DFT results

lead(II) zirconate (PbZrO$_3$) [Amm2, #38] was studied in PBEsol, where its formation energy from the elements equals -2.55 eV/atom.
Within LDA, SrAu2Se4 [I41/a] is found to have a theoretical density of 7.815 g/cm³, a mean nearest-neighbor separation of 2.545 Å, a cell parameter a of 7.363 Å, a c of 12.50 Å and an average nearest-neighbor distance at the 2-coordinate Se site of 2.462 Å.
LiTlSnP2 [P-4m2] was studied in MACE-MPA-0 (machine-learned potential) (remark: without LO-TO splitting), where its maximum zone-center phonon frequency (no LO-TO splitting) equals 273 1/cm.
InGe2TaTe8 [Cm] (+1.5% uniaxial strain along [010], other dimensions held) was studied in PBE+D3(BJ), where its mean nearest-neighbor separation equals 2.758 Å, its d$_{min}$(In–first shell) equals 2.834 Å and its maximum first-shell In–neighbour separation r$_{max}$ equals 2.995 Å.
In2TiAlSbAs3 [Cm] was studied in PBEsol, where its magnetic moment equals 0.12 Bohr magnetons per atom.
La$_8$Te [P$\bar{6}$2m, #189] (ε$_{biax}$ = +1.5% in the (11$\bar{2}$0) plane) was studied in PBEsol, where its cell parameter a equals 9.656 Å, its c equals 3.886 Å, its theoretical density equals 6.654 g/cm³, its mean nearest-neighbor separation equals 3.378 Å, its d$_{min}$(Te–first shell) equals 3.225 Å and its maximum first-shell Te–neighbour separation r$_{max}$ equals 3.886 Å.
Ga4As3Bi [Pmm2] (at 8 GPa) was studied in PBEsol, where its cell parameter a equals 3.971 Å, its lattice constant b equals 7.963 Å, its c equals 5.628 Å, its theoretical density equals 6.649 g/cm³, its mean nearest-neighbor separation equals 2.405 Å and its d$_{min}$(As–first shell) equals 2.365 Å.
Sn2Ge2SSe3 [Pm] was studied in revPBE (remark: doubtful: it includes the strain energy of another functional's geometry), where its formation energy from the elements equals -0.27 eV/atom.